{"compound": "monoclinic SnAg2BeTe2Se2", "space_group": "C2", "method": "SOGGA", "ΔH_mix relative to BeAg2SnSe4 (I-4) and BeAg2SnTe4 (I-4) [meV per atom]": 12.55}